Calculations on hexagonal TbBeGe (No. 194) with r²SCAN yield a density of 7.38 g/cm³, an E$_{compound}$ − E$_{competing}$ phases of -64 meV per atom and a DOS(E$_F$) of 0.40 per eV per atom.